Simulation summary

r²SCAN run on Al2BaSe2Te2 (Cccm), uniaxial strain ∥ [100]: -1% (remark: without LO-TO splitting) finished: highest optical phonon frequency at Γ = 406 1/cm